Simulation summary

gaseous Sn(SiHClCH3)(CH3)3
functional: ωB97X-D3(BJ)
permanent dipole moment: 2.12 D

gaseous ZrC13H32N2O4, the monomer of Zr2(C7H17N2O)2(OEt)6 (C7H17N2O has SMILES CN(C)CC([O-])CN(C)C), from the crystal with space group P-1, 2 formula units per primitive cell, hypothetical packing copied from the Ti analogue, an ordered model of a disordered crystal
functional: rev-vdW-DF2
total dipole moment: 2.55 D

gaseous Re(SiCl3)Cl4
functional: ωB97X-D3(BJ)
permanent dipole moment: 2.07 D

gaseous Sc(OAc)3, name: tris(acetato)scandium
functional: ωB97M-V without VV10//ωB97X-D3(BJ)
total dipole moment: 0.16 D

gaseous Rh(C2H4)2(acac)(NH2)2, acac: acetylacetonate
functional: ωB97X-D3(BJ)
permanent dipole moment: 3.14 D

gaseous Hf(CH3C(O)O)I3
functional: ωB97X-D3(BJ)
permanent dipole moment: 4.49 D

gaseous W(C5H8N2)(CO)5 (C5H8N2 has SMILES Cn1[c-][n+](C)cc1), from the crystal with space group Cc, 4 formula units per primitive cell, hypothetical packing copied from the Cr analogue
functional: rev-vdW-DF2
total dipole moment: 8.54 D
lowest normal-mode frequency (harmonic): 24 1/cm
mean distance between bonded tungsten and carbon atoms: 2.072 Å

gaseous Cr(CO)4(PH3), name: tetracarbonyl(phosphine)chromium
functional: ωB97M-V without VV10//ωB97X-D3(BJ)
total dipole moment: 4.47 D